With ωB97X-D3(BJ), we obtain for the gas-phase protolysis ScCl3 + (CH3)2NNH2 → Sc(CH3N(CH3)NH)Cl2 + HCl a distance between the Sc and Cl atoms of the reacting bond in the first reactant of 2.27 Å, a Sc–Cl Mayer bond order in the first reactant (reacting bond) of 1.09, a Hirshfeld atomic charge on scandium in reactant 1 of 0.70 e, a H–N interatomic distance for the bond undergoing reaction in the second reactant of 1.01 Å and a second-reactant Mayer bond order for the H–N bond that undergoes reaction of 0.99.